DFT results

| Formula | System | Theory | Remark | Result |
|---|---|---|---|---|
| clean Ru(0001) | reaction TaCl5 → TaCl4* + Cl*, supercell area 1.01 nm², p_gas = 10 Pa | transition-state theory on rev-vdW-DF2//r2SCAN+rVV10 | this method missed its lab check on sticking probabilities | Arrhenius activation energy of the surface reaction starting from the adsorbed state at 250 °C 0.13 eV; log10(k/s⁻¹) from the adsorbed state at 250 °C 11.3; common logarithm of the rate coefficient for the reverse process (per second) at 250 °C 5.2; log10 γ (γ = reaction probability per collision) at 250 °C 0.0 |
| amorphous SiO2 with 4.1 OH per nm² | reaction O-H* + ZnEt2 → O-ZnEt* + C2H6 (ZnEt2 = diethylzinc) at a full inhibitor layer of (dimethylamino)trimethylsilane (bound by SiMe3(NMe2) + H* → SiC3H9* + C2H7N; 2.8 per nm²), 1.45 nm² cell, gas at 10 Pa | transition-state theory on ωB97M-V//r2SCAN+rVV10 | not checked against measurements; one patch of a glass that a learned potential made; the slab has a lower form; with estimated vibrations | Arrhenius activation energy of the surface reaction starting from the adsorbed state at 250 °C 0.98 eV; log10(k/s⁻¹) from the adsorbed state at 250 °C 1.8; common logarithm of the rate coefficient for the reverse process (per second) at 250 °C -6.2; 250 °C desorption rate constant of the gaseous product, as log10(k/s⁻¹) 12.8; log10 γ (γ = reaction probability per collision) at 250 °C -10.2 |
| clean W(110) | reaction SiH(NMe2)3 → Si(NMe2)3* + H* (SiH(NMe2)3 = tris(dimethylamino)silane) at a full inhibitor layer of (dimethylamino)trimethylsilane (bound by SiMe3(NMe2) → SiC5H14N* + ½ H2; 2.0 per nm²), supercell area 1.48 nm², p_gas = 10 Pa | transition-state theory on rev-vdW-DF2//r2SCAN+rVV10 | not checked against measurements; from a constrained structure, not a true saddle; with estimated vibrations | Arrhenius activation energy of the surface reaction starting from the adsorbed state at 250 °C 1.72 eV; log10(k/s⁻¹) from the adsorbed state at 250 °C -6.3; log10 γ (γ = reaction probability per collision) at 250 °C -20.2 |
| amorphous Al2O3 film surface with an areal OH density of 7.2/nm² | reaction [C6H6N]* + Mo(C6H6)2 → [C6H6N]Mo(C6H6)* + C6H6 at a full inhibitor layer of aniline (bound by aniline + OH* → C6H6N* + H2O; 4.5 per nm²), supercell area 1.11 nm², p_gas = 10 Pa | transition-state theory on rev-vdW-DF2//r2SCAN+rVV10 | not checked against measurements; a higher saddle may lie on the way; from a constrained structure, not a true saddle; one patch of a glass that a learned potential made; the slab has a lower form; with estimated vibrations | Arrhenius activation energy of the surface reaction starting from the adsorbed state at 250 °C 5.53 eV; log10(k/s⁻¹) from the adsorbed state at 250 °C -39.8; common logarithm of the rate coefficient for the reverse process (per second) at 250 °C -16.3 |
| amorphous HfO2 with 6.7 OH per nm² | reaction O-H* + HfCp(NMe2)3 → O-Hf(C5H5)(NMe2)2* + HNMe2 (HfCp(NMe2)3 = (cyclopentadienyl)tris(dimethylamido)hafnium) at a full inhibitor layer of butanoic acid (bound by nPrCOOH + OH* → C4H7O2* + H2O; 5.0 per nm²), less one molecule per cell,, 1.19 nm² cell, gas at 10 Pa | transition-state theory on rev-vdW-DF2//r2SCAN+rVV10 | not checked against measurements; a surface atom is drawn up, over an unknown barrier; an unconfirmed saddle; one patch of a glass that a learned potential made; with estimated vibrations | Arrhenius activation energy of the surface reaction starting from the adsorbed state at 250 °C 1.87 eV; log10(k/s⁻¹) from the adsorbed state at 250 °C -7.4; common logarithm of the rate coefficient for the reverse process (per second) at 250 °C 8.5; log10 γ (γ = reaction probability per collision) at 250 °C -19.9 |
| clean Cu(111) | reaction EtI → I* + C2H5* (EtI = iodoethane), supercell area 0.88 nm², p_gas = 10 Pa | transition-state theory on rev-vdW-DF2//r2SCAN+rVV10 | this method missed its lab check on sticking probabilities | Arrhenius activation energy of the surface reaction starting from the adsorbed state at 250 °C 0.30 eV; log10(k/s⁻¹) from the adsorbed state at 250 °C 10.9; common logarithm of the rate coefficient for the reverse process (per second) at 250 °C 4.6; log10 of the site-normalized forward reaction rate in s⁻¹ at 250 °C, treating the reaction as irreversible 4.1 |
| amorphous Si3N4 with 4.3 NH2 and 4.3 NH per nm² | reaction C6H4N3* + H2 → benzotriazole + H* at a full inhibitor layer of benzotriazole (bound by benzotriazole + NH2* → C6H4N3* + NH3; 3.4 per nm²), 1.16 nm² cell, gas at 10 Pa | transition-state theory on r2SCAN+rVV10 | this method missed its lab check on layers' densities and losses; its edge-sharing tetrahedra may be unusually reactive; one patch of a glass that a learned potential made; the slab has a lower form | Arrhenius activation energy of the surface reaction starting from the adsorbed state at 250 °C 2.35 eV; base-10 logarithm of the Arrhenius A factor for reaction from the adsorbed precursor state in s⁻¹ at 250 °C 10.1; log10(k/s⁻¹) from the adsorbed state at 250 °C -12.6; common logarithm of the rate coefficient for the reverse process (per second) at 250 °C -6.2; EA (Arrhenius) for volatile product desorption at 250 °C 0.89 eV; log₁₀ of the Arrhenius prefactor for desorption of the gaseous reaction product, in s⁻¹, at 250 °C 17.7 |
| bare (100) face of TiN | reaction RuO4 → RuO3* + O* at a full inhibitor layer of HCOOH (bound by HCOOH → CHO2* + ½ H2; 5.6 per nm²), less one molecule per cell,, supercell area 1.78 nm², p_gas = 10 Pa | transition-state theory on rev-vdW-DF2//r2SCAN+rVV10 | not checked against measurements; with estimated vibrations | Arrhenius activation energy of the surface reaction starting from the adsorbed state at 250 °C 0.59 eV; log10(k/s⁻¹) from the adsorbed state at 250 °C 7.5; common logarithm of the rate coefficient for the reverse process (per second) at 250 °C 11.5; log10 of the site-normalized forward reaction rate in s⁻¹ at 250 °C, treating the reaction as irreversible 4.3 |
| clean Mo(110) | reaction HfCl4 → HfCl4* (between the inhibitors) at a full inhibitor layer of trimethoxy(propyl)silane (bound by Si(nPr)(OMe)3 → SiC5H13O2* + CH2O* + ½ H2; 2.0 per nm²), less one molecule per cell,, supercell area 1.54 nm², p_gas = 10 Pa | transition-state theory on rev-vdW-DF2//r2SCAN+rVV10 | not checked against measurements; from a constrained structure, not a true saddle; the top may be a constrained point on the way into the layer; with estimated vibrations | Arrhenius activation energy of the surface reaction starting from the adsorbed state at 250 °C 1.86 eV; log10(k/s⁻¹) from the adsorbed state at 250 °C -4.4; common logarithm of the rate coefficient for the reverse process (per second) at 250 °C -7.8; log10 γ (γ = reaction probability per collision) at 250 °C -0.1 |
| H/Si0.5Ge0.5(100)-(2×1) (two H per dimer, one on each atom) | reaction Ge-H* + SiH2Cl2 → Ge-Cl* + SiH3Cl, supercell area 1.22 nm², p_gas = 10 Pa | transition-state theory on rev-vdW-DF2//r2SCAN+rVV10 | this method missed its lab check on sticking probabilities; one random arrangement of the alloy | Arrhenius activation energy of the surface reaction starting from the adsorbed state at 250 °C 1.18 eV; log10(k/s⁻¹) from the adsorbed state at 250 °C 0.9; common logarithm of the rate coefficient for the reverse process (per second) at 250 °C 2.0; log10 γ (γ = reaction probability per collision) at 250 °C -13.0 |
| bare Co(0001) | reaction aniline → NHPh* + H* (by N-H scission), 0.84 nm² cell, gas at 10 Pa | transition-state theory on r2SCAN+rVV10 | this method missed its lab check on sticking probabilities | Arrhenius activation energy of the surface reaction starting from the adsorbed state at 250 °C 0.72 eV; base-10 logarithm of the Arrhenius A factor for reaction from the adsorbed precursor state in s⁻¹ at 250 °C 13.1; log10(k/s⁻¹) from the adsorbed state at 250 °C 6.2; common logarithm of the rate coefficient for the reverse process (per second) at 250 °C 4.5; log10 γ (γ = reaction probability per collision) at 250 °C 0.0 |
| OH-terminated a-WO3 (4.1 OH/nm²) as a model for tungsten native oxide | reaction O-H* + Ru(dmbd)(CO)3 → O-Ru(CO)3(dmbd·H)* (Ru(dmbd)(CO)3 = tricarbonyl(2,3-dimethylbutadiene)ruthenium), supercell area 1.46 nm², p_gas = 10 Pa | transition-state theory on HSE06-D3(BJ)//r2SCAN+rVV10 | r2SCAN+rVV10 missed its lab check on sticking probabilities; a lower path may exist; one patch of a glass that a learned potential made | Arrhenius activation energy of the surface reaction starting from the adsorbed state at 250 °C 0.44 eV; log10(k/s⁻¹) from the adsorbed state at 250 °C 8.6; common logarithm of the rate coefficient for the reverse process (per second) at 250 °C 8.3; log10 of the site-normalized forward reaction rate in s⁻¹ at 250 °C, treating the reaction as irreversible 0.1 |